Simulation summary

formula	symmetry	method	V/N [Å3/atom]
Ga2TeSe	P-3m1	PBE+D3(BJ)	27.2
Mg₂SnBr₆	C2/m, monoclinic	PET-MAD-S 1.6+D3(BJ) (machine-learned potential)	29.3
GaAl3PAs3	R3m	PET-MAD-S 1.6 (machine-learned potential)	22.3
BiSbTe₃	P2₁/m, monoclinic	PBE+D3(BJ)	32.6
SrCa₃Zn₂N₄	Amm2, orthorhombic	MACE-MPA-0 (machine-learned potential)	17.1
AlAg3	Pm-3m	PBEsol	16.2
LaBi₂GaBr₃	P4/mmm, tetragonal	r²SCAN	34.3
chalcopyrite LiInSe2	I-42d	PET-OMAD-S (machine-learned potential)	25.8